Calculated properties

CsKV2Cl8 in R-3 by r²SCAN+U+rVV10 -> theoretical energy band gap 2.31 eV
Au$_2$ScY$_3$ in Pmc2$_1$, #26 by r2SCAN -> theoretical energy band gap 0.00 eV